Computed values

| crystal | case | functional | remark | result |
|---|---|---|---|---|
| SiH3CH3 adsorbed on Si-terminated tetragonal MoSi2(112) precovered with 4.0 N(CH3)2 per nm² | 1.24 nm² cell | r²SCAN+rVV10//rev-vdW-DF2 | the same calculation in rev-vdW-DF2 missed its lab check on clean surfaces | adsorption energy, with more negative values meaning stronger binding -0.31 eV; adsorption energy difference from the bare surface (positive if weaker) 0.01 eV |
| HI on the Si-terminated tetragonal WSi₂(112) surface at an initial I coverage of 6.4 atoms/nm² | periodic surface cell of 1.24 square nanometres | RPBE//rev-vdW-DF2 | the same calculation in rev-vdW-DF2 missed its lab check on clean surfaces; the surface itself rearranges | adsorption energy, with more negative values meaning stronger binding 0.07 eV |
| adsorbed AlI₃ on the Al-terminated (001) surface of θ-CuAl₂ with an acetylacetonate (acac) precoverage of 2.2 per nm² | 1.83 nm² cell, acac: acetylacetonate | optB88-vdW//rev-vdW-DF2 | the same calculation in rev-vdW-DF2 missed its lab check on clean surfaces; the layer rearranges into a higher form than its reference, and a lower one may exist; the layer has a lower arrangement that the search missed | adsorption energy, with more negative values meaning stronger binding -1.55 eV |
| H2 adsorbed on Ru(0001) precovered with 5.9 CO per nm² | 1.02 nm² cell | r²SCAN+rVV10//rev-vdW-DF2 | the same calculation in rev-vdW-DF2 missed its lab check on clean surfaces | adsorption energy, with more negative values meaning stronger binding -0.62 eV |
| SiH₂Cl₂ adsorbate on a clean InAs(110) substrate | molecular adsorption, coverage 0.64 nm⁻² | RPBE-D3//r²SCAN+rVV10 | the same calculation in r2SCAN+rVV10 missed its lab check; at best metastable, as a reacted form is lower in r2SCAN+rVV10 | E_ad (negative values indicate attraction to the surface) -0.40 eV |
| Si₂H₆ adsorbed on hydroxylated bixbyite In₂O₃(111) with 3.4 × 10¹⁴ bridging OH per cm² | molecular adsorption, coverage 0.56 nm⁻² | rev-vdW-DF2//r²SCAN+rVV10 | not checked against measurements; at best metastable, as a reacted form is lower in r2SCAN+rVV10; a bond of the surface opens | E_ad (negative values indicate attraction to the surface) -0.53 eV |
| CH₃OH on PF₃-precovered Mo(110) (3.6 PF₃/nm²) | periodic surface cell of 1.12 square nanometres | optB88-vdW//rev-vdW-DF2 | the same calculation in rev-vdW-DF2 missed its lab check on clean surfaces | adsorption energy, with more negative values meaning stronger binding -1.27 eV; adsorption energy difference from the bare surface (positive if weaker) -0.40 eV |
| SiH3(NMe2) adsorbed on bare zinc-blende ZnS(110) | coverage 0.82 per nm², intact | rev-vdW-DF2//r²SCAN+rVV10 | the same calculation in r2SCAN+rVV10 missed its lab check | E_ad (negative values indicate attraction to the surface) -0.84 eV |
| HCOOH on CO-precovered Rh(211) (9.4 CO/nm²) | periodic surface cell of 1.07 square nanometres | RPBE//rev-vdW-DF2 | the same calculation in rev-vdW-DF2 missed its lab check on clean surfaces | adsorption energy, with more negative values meaning stronger binding 0.36 eV; adsorption energy difference from the bare surface (positive if weaker) 0.74 eV |
| atom of chlorine bound to the silicon-terminated (111) face of NiSi₂ already covered with 15.6 nickel atoms per square nanometer | periodic surface cell of 1.15 square nanometres | optB88-vdW//rev-vdW-DF2 | the same calculation in rev-vdW-DF2 missed its lab check on clean surfaces | adsorption energy, with more negative values meaning stronger binding -3.19 eV; adsorption energy difference from the bare surface (positive if weaker) 0.38 eV |
| PCl3 adsorbed on bare monoclinic HfO2(-111) | coverage 0.76 per nm², intact | rev-vdW-DF2//r²SCAN+rVV10 | not checked against measurements; at best metastable, as a reacted form is lower in r2SCAN+rVV10 | E_ad (negative values indicate attraction to the surface) -0.90 eV |
| SiH2(NHtBu)2 adsorbed on hydroxylated wurtzite ZnO(0001), with 5.6 bridging OH per nm² | coverage 0.69 per nm², intact | r²SCAN+rVV10 | not checked against measurements; the slab has an unscreened polarization field; a bond of the surface opens | E_ad (negative values indicate attraction to the surface) -2.19 eV |
| NH₂ on mono-Br-terminated Si(100)-(2×1), both dimer atoms carrying one Br each | molecular adsorption, coverage 0.85 nm⁻² | RPBE-D3//r²SCAN+rVV10 | not checked against measurements; at best metastable, as a reacted form is lower in r2SCAN+rVV10; a bond of the surface opens | E_ad (negative values indicate attraction to the surface) -1.26 eV |
| Ru(EtCp)2 adsorbed on bare Si0.5Ge0.5(100), with buckled dimers (p(2×2)) | molecular adsorption, coverage 0.82 nm⁻² | HSE06-D3//r²SCAN+rVV10 | the same calculation in r2SCAN+rVV10 missed its lab check; partly dissociated, with a bond stretched by over 18%; one random arrangement of the alloy | E_ad (negative values indicate attraction to the surface) -1.82 eV |
| SiH₃CH₃ on Ni/Si-terminated NiSi(111) with 1.9 dmap nm⁻² preadsorbed | 1.54 nm² cell, dmap: 1-dimethylamino-2-propoxide | RPBE//rev-vdW-DF2 | the same calculation in rev-vdW-DF2 missed its lab check on clean surfaces; an adsorbed state may be short-lived; the layer has a lower arrangement that the search missed | adsorption energy, with more negative values meaning stronger binding 0.27 eV |
| Co(iPr-amd)2 adsorbed on Co/Si-terminated CoSi(100) precovered with 3.8 I per nm² | 1.56 nm² cell, iPr-amd: N,N'-diisopropylacetamidinate | RPBE//rev-vdW-DF2 | the same calculation in rev-vdW-DF2 missed its lab check on clean surfaces; the search may have missed a lower arrangement of the layer; may be bound too weakly, as this method favours another spin | adsorption energy, with more negative values meaning stronger binding 0.56 eV |
| Ti(NMe2)4 adsorbed on Ge(100)-(2×1), with one H on each dimer atom | coverage 0.78 per nm², intact | r²SCAN+rVV10 | not checked against measurements | E_ad (negative values indicate attraction to the surface) -0.66 eV |
| PH3 adsorbed on fluorinated rutile GeO2(110), with 5.6 terminal F and 5.6 bridging F per nm² | coverage 0.93 per nm², intact | r²SCAN+rVV10 | not checked against measurements; depends on the slab's thickness | E_ad (negative values indicate attraction to the surface) -0.25 eV |
| CH₂NH adspecies on the Al termination of Ni₂Al₃(101̄1) | - | rev-vdW-DF2 | this method missed its lab check | adsorption energy, with more negative values meaning stronger binding -2.63 eV; energy of formation from CH₄(g), NH₃(g) and H₂(g) -0.22 eV |
| acetic acid adsorbed on chlorinated α-Al2O3(0001), with 5.1 terminal Cl and 5.1 bridging OH per nm² | molecular adsorption, coverage 0.73 nm⁻² | HSE06-D3//r²SCAN+rVV10 | not checked against measurements | E_ad (negative values indicate attraction to the surface) -1.09 eV |
| SiH(NMe2)3 adsorbed on bare hexagonal La2O3(0001) | coverage 0.83 per nm², intact | RPBE-D3//r²SCAN+rVV10 | not checked against measurements | E_ad (negative values indicate attraction to the surface) -0.91 eV |
| O2 adsorbed on GaAs(110), with one OH on each top Ga and one H on each top As | coverage 0.74 per nm², intact | ωB97M-V//r²SCAN+rVV10 | not checked against measurements; the surface is metastable, as it has a lower form; a bond of the surface opens | E_ad (negative values indicate attraction to the surface) -0.69 eV |
| Ta(NMe2)5 adsorbed on GaN(0001), with OH on three in four of the top Ga atoms and H2O on the rest | molecular adsorption, coverage 0.95 nm⁻² | HSE06-D3//r²SCAN+rVV10 | not checked against measurements; the slab has an unscreened polarization field; the surface is metastable, as it has a lower form | E_ad (negative values indicate attraction to the surface) -0.83 eV |
| ZrCp2Cl2 adsorbed on Al-terminated D023-ZrAl3(110) | - | r²SCAN+rVV10//rev-vdW-DF2 | the same calculation in rev-vdW-DF2 missed its lab check | adsorption energy, with more negative values meaning stronger binding -1.04 eV; reaction energy to form it from solid zirconium and gaseous CH₄, HCl and H₂ 6.57 eV |
| CH3 adsorbed on Ni-terminated δ-Ni2Si(100) (axes b < a < c) precovered with 2.9 PF3 per nm² | 1.05 nm² cell | r²SCAN+rVV10//rev-vdW-DF2 | the same calculation in rev-vdW-DF2 missed its lab check on clean surfaces | adsorption energy, with more negative values meaning stronger binding -2.28 eV; adsorption energy difference from the bare surface (positive if weaker) -0.13 eV |
| adsorbed atomic F on Al/Rh-terminated, (110)-oriented RhAl predosed with C to a coverage of 7.9 × 10¹⁴ atoms/cm² | periodic surface cell of 1.01 square nanometres | optB88-vdW//rev-vdW-DF2 | the same calculation in rev-vdW-DF2 missed its lab check on clean surfaces; the surface itself rearranges; the layer rearranges into a higher form than its reference, and a lower one may exist; an adsorbed state may be short-lived; the layer has a lower arrangement that the search missed; may include a further rebuilding of the surface; the layer is metastable | adsorption energy, with more negative values meaning stronger binding -6.10 eV; adsorption energy difference from the bare surface (positive if weaker) -1.34 eV |
| CoH(PF3)4 adsorbed on Si-terminated CoSi2(111) precovered with 6.1 Si per nm² | 1.49 nm² cell | r²SCAN+rVV10//rev-vdW-DF2 | the same calculation in rev-vdW-DF2 missed its lab check on clean surfaces | adsorption energy, with more negative values meaning stronger binding -0.75 eV; adsorption energy difference from the bare surface (positive if weaker) -0.14 eV |
| SiH3N(CH3)2 adsorbed on Si-terminated IrSi(011) (axes b < a < c) precovered with 19.1 Ir per nm² | 1.57 nm² cell | rev-vdW-DF2 | this method missed its lab check on clean surfaces; it may split as it lands | adsorption energy, with more negative values meaning stronger binding -1.62 eV |
| F₂ adsorbed on fluorinated anatase TiO₂(101), with 5.2 terminal F and 5.2 bridging F per nm² | molecular adsorption, coverage 0.86 nm⁻² | RPBE-D3//r²SCAN+rVV10 | not checked against measurements; at best metastable, as a reacted form is lower in r2SCAN+rVV10 | E_ad (negative values indicate attraction to the surface) -0.05 eV |
| HCHO adsorbed on the Si/Ti termination of Ti₅Si₃(0001) | - | r²SCAN+rVV10//rev-vdW-DF2 | the same calculation in rev-vdW-DF2 missed its lab check; run without spin, with rev-vdW-DF2's change with spin added; the program warned about an electronic state | adsorption energy, with more negative values meaning stronger binding -3.40 eV; energy of formation from CH₄(g), H₂O(g) and H₂(g) -0.79 eV |
| CO₂ on a suspended single layer of WS₂ | molecular adsorption, coverage 0.72 nm⁻² | rev-vdW-DF2//r²SCAN+rVV10 | not checked against measurements | E_ad (negative values indicate attraction to the surface) -0.15 eV |
| CH2CHCCH adsorbed on Ir(100) | - | r²SCAN+rVV10//rev-vdW-DF2 | the same calculation in rev-vdW-DF2 missed its lab check | adsorption energy, with more negative values meaning stronger binding -5.01 eV; energy of formation from CH₄(g) and H₂(g) 2.62 eV |